Simulation summary

GGA-PBEsol predicts that TiW3 [Cmmm] has a density of states within about 0.2 eV of the Fermi level of 0.763 states/eV per atom and a mean Fermi velocity of 4.750 10⁵ m/s.
GGA-PBE predicts that Ag2CuSn [Fm-3m] has a density of states within about 0.2 eV of the Fermi level of 0.216 states/eV per atom, a mean Fermi velocity of 11.92 10⁵ m/s, an elastic constant C11 of 71.93 GPa, an elastic constant C12 of 82.26 GPa and an elastic constant C44 of 29.07 GPa.